L12 TiRh3, -3% uniaxial deformation along [111]; PET-MAD-S 1.6 (machine-learned potential); energy difference ΔE with respect to the unstrained lattice: 16.60 meV/atom; uniaxial stress σ (positive in tension): -12.79 GPa
TiPd2 (I4/mmm), +1% uniaxial deformation along [100]; EAM (force field); energy difference ΔE with respect to the unstrained lattice: 0.022 meV/atom; uniaxial stress σ (positive in tension): 0.055 GPa
GaAlN2 (Cm), +2.25% uniaxial deformation along [100]; SevenNet-l3i5 (machine-learned potential); energy difference ΔE with respect to the unstrained lattice: 4.545 meV/atom; uniaxial stress σ (positive in tension): 5.800 GPa
fluorite CdF2 (Fm-3m), -2.25% uniaxial strain along [111], other dimensions held; PBEsol+D3; energy difference ΔE with respect to the unstrained lattice: 3.764 meV/atom; uniaxial stress σ (positive in tension): -4.176 GPa
CaAgRhH6 (F-43m), +1.5% uniaxial deformation along [001]; PET-OMat-S (machine-learned potential); energy difference ΔE with respect to the unstrained lattice: 0.408 meV/atom; uniaxial stress σ (positive in tension): 0.934 GPa
Ta3ZrW2 (P4/mmm), +3% uniaxial deformation along [001]; EAM (force field); energy difference ΔE with respect to the unstrained lattice: 5.403 meV/atom; uniaxial stress σ (positive in tension): 3.067 GPa
orthorhombic LaScO3, +2.4% uniaxial deformation along [010]; PET-MAD-S 1.6 (machine-learned potential); energy difference ΔE with respect to the unstrained lattice: 4.215 meV/atom; uniaxial stress σ (positive in tension): 4.189 GPa
CsRb2InBr3Cl (Pm), biaxially strained by +1.6% in the (001) plane, cell otherwise fixed; GGA-PBEsol; energy difference ΔE with respect to the unstrained lattice: 1.872 meV/atom; mean in-plane stress (negative in compression): 0.460 GPa
CdI2-type NiO2, shear strain of +4.5% between the [11-20] and [0001] directions; LDA+U (remark: doubtful: it relaxed to a cell whose proportions differ from the given one's by over 8%); energy difference ΔE with respect to the unstrained lattice: 1.134 meV/atom; shear stress: 0.899 GPa
Hf2SnSb3 (P-4m2), (100) biaxial strain, ε = +1.5%; PET-OMAD-S (machine-learned potential); energy difference ΔE with respect to the unstrained lattice: 4.496 meV/atom; mean in-plane stress (negative in compression): 2.020 GPa
ZnMoN2 (P6_3/mmc), (10-10) biaxial strain, ε = -1.5%; GGA-PBEsol; energy difference ΔE with respect to the unstrained lattice: 7.521 meV/atom; mean in-plane stress (negative in compression): -8.526 GPa
CdSn2I6 (C2/m), +1% [100] uniaxial strain, lateral dimensions fixed; r2SCAN+rVV10; energy difference ΔE with respect to the unstrained lattice: 0.232 meV/atom; uniaxial stress σ (positive in tension): 0.183 GPa
rhombohedral ZnIn2S4, biaxially strained by +1.5% in the (0001) plane, cell otherwise fixed; r2SCAN+D3(BJ)-ATM; energy difference ΔE with respect to the unstrained lattice: 4.904 meV/atom; mean in-plane stress (negative in compression): 2.231 GPa
Cu2AlBSe4 (I-4), -1.5% uniaxial strain along [001]; PET-MAD-S 1.6 (machine-learned potential); energy difference ΔE with respect to the unstrained lattice: 0.841 meV/atom; uniaxial stress σ (positive in tension): -0.920 GPa
NaLi2AgI4 (I-42m), -1.5% uniaxial deformation along [110]; optB88-vdW; energy difference ΔE with respect to the unstrained lattice: 0.011 meV/atom; uniaxial stress σ (positive in tension): -0.124 GPa
antiperovskite Sr3SnO, (001) biaxial strain, ε = -1.2%; r²SCAN; energy difference ΔE with respect to the unstrained lattice: 2.673 meV/atom; mean in-plane stress (negative in compression): -1.356 GPa